Calculated properties

We ran r2SCAN+D3(BJ) on a sheet of LaAt3 (Cmcm) (1 layer) and found that its ΔE$_{f}$ is -1.7 eV atom⁻¹.

We ran PBEsol on the (110) surface of Co2Si (Pnma) (7.3 Å film) and found that its workfunction is 4.7 eV.

When a neutral missing Ti atom (site 2 of 2) in C2 N1 O3 Ti6 (C2/m) (supercell of 36 atoms) is calculated with r2SCAN, the average outward breathing displacement of the defect's nearest neighbours is 0.079 angstrom and the greatest distance moved by any host atom is 0.145 angstrom.

When the (110) surface of Co2ZnAl3 (P4/mmm) (8.1 Å film) is calculated with HSE06, the density of electronic states g(E) within roughly 0.2 eV on either side of the Fermi level is 0.193 states/eV per atom, the DOS spin polarization near E$_{F}$ is -22.38 % and the maximum site-projected spin moment is 1.638 Bohr magnetons.

When Ga substituting for C in CN (Pnnm) (1 in 32) is calculated with GAM, the net μ$_{spin}$ per cell is 0.926 Bohr magnetons and the maximum site-projected spin moment is 0.163 Bohr magnetons.

We ran PBEsol on Br1 In1 O4 Sb2 (P4/mmm) and found that its atomic volume is 15 Å^3/atom.

When a neutral missing Zr atom (next to 3 Mg, 12 Ni and 1 Zr) in Mg1 Ni8 Zr3 (Cm) (supercell of 36 atoms) is calculated with TM, the density of electronic states g(E) within roughly 0.4 eV on either side of the Fermi level is 0.824 states/eV per atom.

When the (010) surface of FeCo3Pd3 (Imm2) (8.9 Å film) is calculated with PBEsol, the net spin moment is 1.3 μB/atom.

We ran SevenNet-l3i5 (machine-learned potential) on Co3 Cu4 Ni1 (Pm) and found that its atomic volume is 11 Å^3/atom.

We ran DD-RSH-CAM on Au on the Hf site in cotunnite hafnium(IV) oxide (Pnma) (1 in every 8 substituted) and found that its computed electronic gap between occupied and empty levels is 2.682 eV, its net μ$_{spin}$ per cell is 1 Bohr magnetons and its maximum site-projected spin moment is 0.431 Bohr magnetons.

When Pb4 S1 Se4 Sn1 (100) (I4/m) (19.1 Å thick) is calculated with N12-SX, the computed direct gap E$_{g}$,dir is 1.317 eV.

When Zr on the vanadium site (site 2 of 2) in O11 Sr1 Ta2 V2 (Cm) (1 in every 4 substituted) is calculated with BLYP (remark: doubtful: it includes the strain energy of another functional's geometry), the substitution energy is 0.4 eV.